Calculated properties

Task: estimate the SevenNet-l3i5 (machine-learned potential) result for O₈PbSiZr₂ [I-4m2, no. 119].
Answer: mean atomic volume 12.9 Å³/atom